First-principles data

DFT (PBEsol) gives yttrium lutetium nickel antimonide (YLuNi2Sb2) in P-4m2 (1 + 1 superlattice) a bulk modulus K of 104 GPa.
DFT (PBEsol) predicts that lithium cadmium indium selenide (LiCd2InSe4) in I-42m has a bulk modulus K of 41 GPa.
DFT (r2SCAN) predicts that T2-MgAl2C2 has a bulk modulus K of 145 GPa.
rVV10 gives HfVSe3Te in P3m1 a bulk modulus K of 36 GPa.
GFN1-xTB (tight binding) predicts that Al3PAs2 in P63mc has a bulk modulus K of 68 GPa.
DFT (PBEsol) gives the W-Pt-Cu compound WPtCu in P-6m2 a bulk modulus K of 282 GPa.
PET-OMat-S (machine-learned potential) gives Au2AgSb2Sn in P-4m2 a bulk modulus K of 69 GPa.
SevenNet-0 (machine-learned potential) predicts that rubidium sodium platinum fluoride (RbNaPtF6) in P312 has a bulk modulus K of 20 GPa.
PET-MAD-S 1.6 (machine-learned potential) gives palladium platinum germanide (Pd3PtGe4) in Pm a bulk modulus K of 123 GPa.
DFT (r2SCAN) predicts that Pb3Zn2S2Te3 in Cm has a bulk modulus K of 23 GPa.
DFT (PBEsol) predicts that K2CsI2Br in Immm has a bulk modulus K of 12 GPa.
SevenNet-l3i5 (machine-learned potential) predicts that CaZn7O8 in P3m1 has a bulk modulus K of 119 GPa.
GAM predicts that ordered In0.4Ga0.2Al0.4Sb in R3m has a bulk modulus K of 37 GPa.
DFT (PBEsol) predicts that the Sr-Y-Ag-Au compound SrY2Ag2Au in I4mm has a bulk modulus K of 63 GPa.
DFT (LDA) predicts that NaCa2PO in P4/mmm has a bulk modulus K of 72 GPa.
rVV10 predicts that TiMo3S4Te4 in P3m1 has a bulk modulus K of 45 GPa.